First-principles data

Si2N2O with an amorphous structure, one Ne atom, at one cell's bottleneck, in a ring of 5 Si, 4 N and 1 O atoms, centred 1.85 Å from the nearest atom of the undisturbed glass, closest contact Ne to O 2.19 Å
functional: PBE0-D3(BJ) on r²SCAN+rVV10 geometries
remark: not checked against measurements; a learned potential made the glass
overall permeation barrier along the optimal minimum-energy path (MEP) through the glass, referenced to the isolated gas species: 2.33 eV
migration energy E_m (deepest site to the peak of the lowest-barrier path across the glass): 2.35 eV

amorphous InGaZnO4 cooled from the melt at 270 K/ps, In atom (with a share of the trapped electrons; neighbours O at 2.22, 2.25, 2.25, 2.28 and 2.30 Å; nearest metal Ga at 2.92 Å; 1.92 Å from the defect) at an O vacancy (charge 0; the missing O was bonded to 1 In, 1 Ga and 2 Zn; nearest metals Ga at 1.5 Å, In at 1.9 Å, Zn at 2.2 Å, Zn at 2.5 Å and In at 3.5 Å)
functional: LAK ΔSCF on r²SCAN geometries
remark: not checked against measurements; a learned potential made the glass
In 3d core-level binding energy shift relative to the In average in the defect-free film: -0.14 eV

bixbyite In2O3 (No. 206), Ni_In, S6-symmetric In site, charge +1, no free-carrier scattering, 1e20 defects/cm³
functional: HSE06 (partly with r²SCAN force constants) + T-matrix and Boltzmann transport
remark: the same calculation in r2SCAN missed its lab check on dopants that give free carriers; the defect's scattering is probably a little low; the change in the bonds probably reaches beyond the atoms calculated
mean phonon-defect scattering rate τ⁻¹ at a frequency of 0.5 THz: 0.021 ns⁻¹
mean phonon-defect scattering rate τ⁻¹ at a frequency of 1 THz: 0.28 ns⁻¹
mean phonon-defect scattering rate τ⁻¹ at a frequency of 1.5 THz: 1.2 ns⁻¹
mean phonon-defect scattering rate τ⁻¹ at a frequency of 2 THz: 3.7 ns⁻¹
mean phonon-defect scattering rate τ⁻¹ at a frequency of 3 THz: 28 ns⁻¹
mean phonon-defect scattering rate τ⁻¹ at a frequency of 4 THz: 48 ns⁻¹

surface reaction CH3CH(CH2)CH3_ads → CH3C(CH2)CH3_ads + H_ads on RhAl(110), Al/Rh termination
functional: RPBE//rev-vdW-DF2
energy barrier for the surface reaction from the adsorbed initial state: 0.62 eV

NiSi(100)-Si (MnP prototype), flat clean surface, cut with its top layer 0.87 Å above the next (Ni) layer, primitive surface cell
functional: r²SCAN
outermost interlayer spacing change (+ expansion, − contraction): -7.8 %

the reaction Ru(OH)* → Ru* + OH* on Ru(0001)
functional: rev-vdW-DF2
Ru-O bond length in the transition state (breaking bond): 3.20 Å
abs(ν_imag) at the TS, rigid slab: 65 cm-1
Bader charge on the adsorbate in the transition state (net): -0.48 e
change in forward activation energy on including zero-point energy: 0.00 eV

free-standing (001) slab of monoclinic (P21/c) Hf0.5Zr0.5O2 with 6 cation layers, Hf and Zr in alternate planes, at -1.5% biaxial strain, bare
functional: r²SCAN+rVV10
remark: not checked against measurements
average bond length in cation layer 1 from the surface with the higher vacuum level: 2.050 Å
average bond length in cation layer 2 from the surface with the higher vacuum level: 2.110 Å
average bond length in cation layer 3 from the surface with the higher vacuum level: 2.116 Å
average bond length in cation layer 4 from the surface with the higher vacuum level: 2.116 Å
average bond length in cation layer 5 from the surface with the higher vacuum level: 2.108 Å
average bond length in cation layer 6 from the surface with the higher vacuum level: 2.051 Å

wurtzite Al0.67Sc0.33N alloyed with B at 16.7% of the cation sites, (0001) film at +1% biaxial strain, one quasi-random Al24Sc16B8N48 cell, uniform polarization reversal through the layered hexagonal structure
functional: LDA
spontaneous polarization P_s (half the switched charge along c): 90.4 μC cm⁻²

gaseous Mo(EtCp), name: (ethylcyclopentadienyl)molybdenum
functional: ωB97M-V//ωB97X-D3(BJ)
ground-state 2S + 1 value: 6

a-InGaZnO (In:Ga:Zn = 2:2:1), O atom (bonded to 1 In, 1 Ga and 1 Zn; 2.01 Å from the defect) at interstitial H (charge -1; as a hydroxyl; nearest metals Ga at 2.3 Å, Ga at 2.8 Å, In at 2.9 Å, Zn at 2.9 Å and In at 3.3 Å)
functional: LAK on r²SCAN geometries
remark: such values missed their lab check; a learned potential made the glass; metals trap two of the electrons, and in HSE06 such forms are almost never as stable as charge +1; includes a lasting rearrangement of the glass; the sign means little, as η is near 1
¹⁷O quadrupolar coupling constant C_Q: 3.81 MHz

aqueous conversion of [Ni(C5H10NO2S)(H2O)3]⁺ (octahedral, triplet, ligand bound by 1 amine N, 1 carboxyl O and 1 thioether S) to [Ni(C5H10NO2S)(H2O)2]⁺ (square pyramidal, triplet, ligand bound by 1 amine N, 1 carboxyl O and 1 thioether S), balanced by liquid water; ligand, in any protonation state: L-methioninate
functional: LC-ωPBE-D3(BJ)/SMD//B3LYP-D4 with no outer waters
remark: not checked against measurements
standard free energy change ΔG° at 25 °C: 14.8 kJ mol⁻¹

β-N4Si3 (No. 176), (C_Si–O_i) defect complex, in its lowest form at each charge
functional: HSE06
remark: not checked against measurements
P_min (q = -2, E_F at VBM), lowest principal value of the elastic dipole tensor P_ij (P > 0 for expansion): -3.3 eV
P_2 (principal elastic dipole components ordered P_1 ≤ P_2 ≤ P_3, positive = expansive), q = -2, E_F = E_VBM: 7.8 eV
elastic dipole tensor, max. principal value (q = -2, E_F at VBM, > 0 for expansion): 10.8 eV